Calculated properties

Formula  Theory  Remark  Electron barrier [eV]  Hole barrier [eV]
interface between TiZn2 and 4H-SiC(0001)  r2SCAN with HSE06 band edges  this method failed its lab check  0.95  2.19
hexagonal NiAs(10-10) on hexagonal MoSe2(0001)  r2SCAN+rVV10 with HSE06 band edges  this method failed a lab check: a barrier's change between two metals on one substrate  0.93  0.47
interface between NiSi and BAs(001)  r2SCAN with HSE06 band edges  this method failed a lab check: a barrier's change between two contacts on one III–V crystal; this method failed a lab check: a barrier's change between two nitrides or other such compounds on Si or Ge  1.33  0.43
interface between Nb3Te and 4H-SiC(0001)  r2SCAN with HSE06 band edges  this method failed its lab check  1.30  1.84
tetragonal Ta3B2(100) on orthorhombic Sb2Se3(100)  r2SCAN+rVV10 with HSE06 band edges  this method failed a lab check: a barrier's change between two metals on one substrate  1.00  0.34
Tl(0001)/monolayer WSSe (S side down) junction  r2SCAN+rVV10 with HSE06 band edges  this method failed a lab check: a barrier's change between two contacts, against spectra  0.208  1.722
cubic LaRu2(110) on cubic AlP(110)  r2SCAN+rVV10 with HSE06 band edges  this method failed a lab check: a barrier's change between two metals on one substrate  0.72  1.55
orthorhombic Pd3Te2(010) on rhombohedral NaTmS2(10-14)  r2SCAN+rVV10 with HSE06 band edges  this method failed a lab check: a barrier's change between two metals on one substrate; 4f levels left out  1.41  1.76
interface between ZrOs and H-terminated diamond(111)  r2SCAN with HSE06 band edges  this method failed its lab check  4.04  1.25
interface between Ni3Si and ZnSe(001)  r2SCAN with HSE06 band edges  this method failed its lab check  0.92  1.37
interface between Ni3Ge and InAlAs2(001)  r2SCAN with HSE06 band edges  this method failed its lab check  0.53  0.83
interface between MgEr and α-Ga2O3(11-20)  r2SCAN with HSE06 band edges  this method failed its lab check; 4f levels left out  0.08  4.54